DFT results

compound, symmetry, system, theory, remark, result
hexagonal La2O3, -, "substitutional Ni on the La site, net magnetization 1 μB (q = -2), 0 μB (q = -3)", r2SCAN, it has rearranged away from the named sites; such energies were too low in their lab check, vertical photoionization energy (electron release from charge -3) 2.02 eV
HfO2, Pca21, "substitutional W on the Hf site, net magnetization 3 μB (q = -1), 2 μB (q = -2)", DD-r2SCAN, one charge is never the lowest (negative U); such values missed their lab check, vertical photoionization energy (electron release from charge -2) 2.59 eV; vertical emission energy if radiative (hole capture at charge -2) 4.28 eV
bixbyite In2O3, Ia-3, "Ag on In's site, on the In site with 6 O neighbours at a mean 2.18 Å, net spin 0 μB at charge +2 and 1 μB at charge +1", r2SCAN, the host also self-traps holes; such energies were too low in their lab check, vertical photoionization energy (hole release from charge +2) 0.83 eV
wurtzite GaN, -, "F at an interstitial site paired with substitutional P on the N site, total magnetic moment 0 μB for q = +3 and 1 μB for q = +2, metastable configuration at q = +2", HSE06, it has rearranged away from the named sites; one charge is never the lowest (negative U); such energies were too low in their lab check, vertical photoionization energy (electron release from charge +2) 1.98 eV; vertical emission energy if radiative (hole capture at charge +2) 1.23 eV